- bare W(110) versus amorphous Si3N4 with 4.3 NH2 and 4.3 NH per nm², initial uptake of Mo(CO)6 after the inhibitor acetylacetone (enol) (100 Pa; a full layer wherever it stays), precursor at 10 Pa: transition-state theory on r2SCAN+rVV10 (no better than guessing on published processes) (remark: this method missed its lab check on sticking probabilities; first steps on ideal surfaces, not a film's selectivity; one patch of a glass that a learned potential made; the limits are for a further step that takes 1 s or no time; the slab has a lower form; this approach missed its lab check on selectivity; uptake on W(110) is rough) lower estimate of log10 of the relative uptake rate, W(110) vs. Si3N4, at T = 350 °C -9.7, upper bound for the uptake rate on W(110) relative to that on Si3N4, as log10, at 350 °C -7.5